Computed values

We ran r2SCAN on Sc₃FeB₇ (space group Cmcm) and found that its electric field gradient V_zz at Fe is 0.55 ×10²¹ V/m² and its quadrupole asymmetry parameter for iron is 0.66. When Ca₂WMoO₆ (space group P2₁/c) is calculated with r²SCAN+U, the electric field gradient V_zz at Ca is -2.87 ×10²¹ V/m², the quadrupole asymmetry parameter for calcium is 0.55, the Ca quadrupolar coupling constant C_Q (absolute value) is 2.83 MHz, the highest Ca NQR frequency is 0.588 MHz, the electric field gradient V_zz at W is 15.7 ×10²¹ V/m² and the quadrupole asymmetry parameter for tungsten is 0.09. When DyFeO₃ orthoferrite is calculated with r²SCAN+U, the electric field gradient V_zz at Fe is 1.51 ×10²¹ V/m² and the quadrupole asymmetry parameter for iron is 0.68. When Ni₄CuSi (space group C2/m) is calculated with r2SCAN, the electric field gradient V_zz at Cu is 0.46 ×10²¹ V/m², the quadrupole asymmetry parameter for copper is 0.58, the Cu quadrupolar coupling constant C_Q (absolute value) is 2.46 MHz, the highest Cu NQR frequency is 1.29 MHz, the electric field gradient V_zz at Si is -2.30 ×10²¹ V/m² and the quadrupole asymmetry parameter for silicon is 0.70. We ran r2SCAN on LaCo₅P₃ (space group Cmcm) and found that its electric field gradient V_zz at La is 3.37 ×10²¹ V/m², its quadrupole asymmetry parameter for lanthanum is 0.78, its La quadrupolar coupling constant C_Q (absolute value) is 16.8 MHz and its highest La NQR frequency is 3.37 MHz. When RbKAs₂O₆ (space group C2/c) is calculated with r2SCAN, the electric field gradient V_zz at Rb is -2.83 ×10²¹ V/m², the quadrupole asymmetry parameter for rubidium is 0.46, the Rb quadrupolar coupling constant C_Q (absolute value) is 9.13 MHz, the highest Rb NQR frequency is 4.72 MHz, the electric field gradient V_zz at K is 0.74 ×10²¹ V/m² and the quadrupole asymmetry parameter for potassium is 0.15. We ran r2SCAN on NbIrP (space group P-62m) and found that its electric field gradient V_zz at Nb is -9.41 ×10²¹ V/m², its quadrupole asymmetry parameter for niobium is 0.22, its Nb quadrupolar coupling constant C_Q (absolute value) is 72.8 MHz and its highest Nb NQR frequency is 12.1 MHz. We ran r²SCAN+rVV10 on La₄BiTe₂Se (space group P2/m) and found that its electric field gradient V_zz at Bi is 1.96 ×10²¹ V/m², its quadrupole asymmetry parameter for bismuth is 0.57, its Bi quadrupolar coupling constant C_Q (absolute value) is 20.0 MHz, its highest Bi NQR frequency is 3.24 MHz, its electric field gradient V_zz at Se is -1.03 ×10²¹ V/m² and its quadrupole asymmetry parameter for selenium is 0.08. We ran r2SCAN on Y₂AlGe₆ (space group C2/m) and found that its electric field gradient V_zz at Y is 2.11 ×10²¹ V/m², its quadrupole asymmetry parameter for yttrium is 0.74, its electric field gradient V_zz at Al is -0.79 ×10²¹ V/m², its quadrupole asymmetry parameter for aluminum is 0.95, its Al quadrupolar coupling constant C_Q (absolute value) is 2.81 MHz and its highest Al NQR frequency is 0.749 MHz. When hcp Pd (space group P63/mmc) is calculated with r2SCAN, the electric field gradient V_zz at Pd is -1.84 ×10²¹ V/m², the quadrupole asymmetry parameter for palladium is 0.01, the Pd quadrupolar coupling constant C_Q (absolute value) is 29.3 MHz and the highest Pd NQR frequency is 8.79 MHz. We ran r2SCAN on YMg₂P₂ (space group P-3m1) and found that its electric field gradient V_zz at Y is -0.09 ×10²¹ V/m², its quadrupole asymmetry parameter for yttrium is 0.00, its electric field gradient V_zz at Mg is 0.07 ×10²¹ V/m², its quadrupole asymmetry parameter for magnesium is 0.00, its Mg quadrupolar coupling constant C_Q (absolute value) is 0.339 MHz and its highest Mg NQR frequency is 0.102 MHz. When Sc₄SnN₂S (space group P-6m2) is calculated with r2SCAN, the electric field gradient V_zz at Sn is -33.3 ×10²¹ V/m², the quadrupole asymmetry parameter for tin is 0.00, the electric field gradient V_zz at N is 0.14 ×10²¹ V/m², the quadrupole asymmetry parameter for nitrogen is 0.00, the N quadrupolar coupling constant C_Q (absolute value) is 0.071 MHz and the highest N NQR frequency is 0.053 MHz. When Ti2PS10 (space group P21212) is calculated with r²SCAN+rVV10, the electric field gradient V_zz at P is -3.00 ×10²¹ V/m² and the quadrupole asymmetry parameter for phosphorus is 0.90. When SrZnAsCl (space group R-3m) is calculated with r²SCAN+rVV10, the electric field gradient V_zz at Cl is -0.74 ×10²¹ V/m², the quadrupole asymmetry parameter for chlorine is 0.00, the Cl quadrupolar coupling constant C_Q (absolute value) is 1.47 MHz and the highest Cl NQR frequency is 0.734 MHz. When PuHBrCl (space group R3m) is calculated with r²SCAN+rVV10, the electric field gradient V_zz at H is -0.51 ×10²¹ V/m², the quadrupole asymmetry parameter for hydrogen is 0.12, the H quadrupolar coupling constant C_Q (absolute value) is 0.035 MHz, the highest H NQR frequency is 0.027 MHz, the electric field gradient V_zz at Br is 3.95 ×10²¹ V/m² and the quadrupole asymmetry parameter for bromine is 0.44. We ran r2SCAN on Nb8Fe2PdSb4 (space group I-42m) and found that its electric field gradient V_zz at Pd is -0.29 ×10²¹ V/m², its quadrupole asymmetry parameter for palladium is 0.00, its Pd quadrupolar coupling constant C_Q (absolute value) is 4.59 MHz, its highest Pd NQR frequency is 1.38 MHz, its electric field gradient V_zz at Sb is 4.93 ×10²¹ V/m² and its quadrupole asymmetry parameter for antimony is 0.19. We ran r2SCAN on MgMnPdPt (space group I-4m2) and found that its electric field gradient V_zz at Mg is -0.37 ×10²¹ V/m², its quadrupole asymmetry parameter for magnesium is 0.00, its Mg quadrupolar coupling constant C_Q (absolute value) is 1.78 MHz, its highest Mg NQR frequency is 0.534 MHz, its electric field gradient V_zz at Mn is -1.53 ×10²¹ V/m² and its quadrupole asymmetry parameter for manganese is 0.00. We ran r2SCAN on BaLaBS₄ (space group P2₁/m) and found that its electric field gradient V_zz at Ba is 6.83 ×10²¹ V/m², its quadrupole asymmetry parameter for barium is 0.16, its Ba quadrupolar coupling constant C_Q (absolute value) is 39.0 MHz, its highest Ba NQR frequency is 19.6 MHz, its electric field gradient V_zz at La is -9.70 ×10²¹ V/m² and its quadrupole asymmetry parameter for lanthanum is 0.58. We ran r²SCAN+rVV10 on C₂₀H₂₄Cl₄N₆Zn₂ (space group P-1) and found that its electric field gradient V_zz at Zn is 4.60 ×10²¹ V/m², its quadrupole asymmetry parameter for zinc is 0.33, its Zn quadrupolar coupling constant C_Q (absolute value) is 13.6 MHz and its highest Zn NQR frequency is 3.99 MHz. We ran r²SCAN+rVV10 on K₂Bi₈S₁₃ (space group C2/m) and found that its electric field gradient V_zz at K is 1.14 ×10²¹ V/m², its quadrupole asymmetry parameter for potassium is 0.82, its K quadrupolar coupling constant C_Q (absolute value) is 1.66 MHz and its highest K NQR frequency is 0.921 MHz. When FeAl₂Se₄ (space group I-4) is calculated with r2SCAN, the electric field gradient V_zz at Fe is -15.5 ×10²¹ V/m², the quadrupole asymmetry parameter for iron is 0.04, the electric field gradient V_zz at Se is -14.4 ×10²¹ V/m² and the quadrupole asymmetry parameter for selenium is 0.56. When ZrGeTeSe₃ (space group Cmc2₁) is calculated with r²SCAN+rVV10, the electric field gradient V_zz at Zr is -2.96 ×10²¹ V/m², the quadrupole asymmetry parameter for zirconium is 0.63, the Zr quadrupolar coupling constant C_Q (absolute value) is 12.6 MHz, the highest Zr NQR frequency is 3.55 MHz, the electric field gradient V_zz at Ge is -12.2 ×10²¹ V/m² and the quadrupole asymmetry parameter for germanium is 0.26. When Pt₅AgZn₄ (space group P4/mmm) is calculated with r2SCAN, the electric field gradient V_zz at Ag is -3.05 ×10²¹ V/m² and the quadrupole asymmetry parameter for silver is 0.00. We ran r2SCAN on Pt₅P₂ (space group C2/c) and found that its electric field gradient V_zz at P is 1.80 ×10²¹ V/m² and its quadrupole asymmetry parameter for phosphorus is 0.70. We ran r2SCAN on Ca₂Zn₃Ga₄Ge (space group P-4m2) and found that its electric field gradient V_zz at Ca is 1.12 ×10²¹ V/m², its quadrupole asymmetry parameter for calcium is 0.66, its Ca quadrupolar coupling constant C_Q (absolute value) is 1.10 MHz, its highest Ca NQR frequency is 0.225 MHz, its electric field gradient V_zz at Ge is -5.89 ×10²¹ V/m² and its quadrupole asymmetry parameter for germanium is 0.00. We ran r2SCAN on KHgPd₂F₈ (space group P-1) and found that its electric field gradient V_zz at K is -0.74 ×10²¹ V/m², its quadrupole asymmetry parameter for potassium is 0.94, its K quadrupolar coupling constant C_Q (absolute value) is 1.08 MHz and its highest K NQR frequency is 0.612 MHz. We ran r2SCAN on Sc2B3C2 (space group Cmmm) and found that its electric field gradient V_zz at Sc is 3.00 ×10²¹ V/m², its quadrupole asymmetry parameter for scandium is 0.01, its Sc quadrupolar coupling constant C_Q (absolute value) is 16.0 MHz, its highest Sc NQR frequency is 3.42 MHz, its electric field gradient V_zz at C is -0.85 ×10²¹ V/m² and its quadrupole asymmetry parameter for carbon is 0.76. We ran r2SCAN on CdInCrS4 (space group Imma) and found that its electric field gradient V_zz at Cd is 1.97 ×10²¹ V/m², its quadrupole asymmetry parameter for cadmium is 0.07, its electric field gradient V_zz at In is 4.39 ×10²¹ V/m², its quadrupole asymmetry parameter for indium is 0.60, its In quadrupolar coupling constant C_Q (absolute value) is 81.9 MHz and its highest In NQR frequency is 13.2 MHz. When CaRhGe (space group P4/nmm) is calculated with r2SCAN, the electric field gradient V_zz at Ge is -2.19 ×10²¹ V/m², the quadrupole asymmetry parameter for germanium is 0.00, the Ge quadrupolar coupling constant C_Q (absolute value) is 10.4 MHz and the highest Ge NQR frequency is 1.73 MHz. We ran r²SCAN+U on PbMnIrO6 (space group P-31c) and found that its electric field gradient V_zz at O is -6.56 ×10²¹ V/m², its quadrupole asymmetry parameter for oxygen is 0.56, its O quadrupolar coupling constant C_Q (absolute value) is 4.06 MHz and its highest O NQR frequency is 1.16 MHz. When tetragonal lead bismuth niobate is calculated with r2SCAN, the electric field gradient V_zz at Nb is 1.41 ×10²¹ V/m², the quadrupole asymmetry parameter for niobium is 0.00, the Nb quadrupolar coupling constant C_Q (absolute value) is 10.9 MHz and the highest Nb NQR frequency is 1.82 MHz. We ran r2SCAN on AgInGe2O6 (space group C2/c) and found that its electric field gradient V_zz at Ag is 7.63 ×10²¹ V/m², its quadrupole asymmetry parameter for silver is 0.03, its electric field gradient V_zz at In is -18.9 ×10²¹ V/m², its quadrupole asymmetry parameter for indium is 0.12, its In quadrupolar coupling constant C_Q (absolute value) is 352 MHz and its highest In NQR frequency is 58.6 MHz.